1. one HF molecule on a free-standing h-BN sheet one atomic layer thick with a hole made by removing 16 atoms in four pyrene-fused rings, its 10 edge atoms each bearing a single H, the relaxed defect's two sides differ, and one is called the upper, in its physisorption well on the way out below: r2SCAN+rVV10 largest atomic shift in the 2D host lattice 0.40 Å, total magnetization 0.00 μB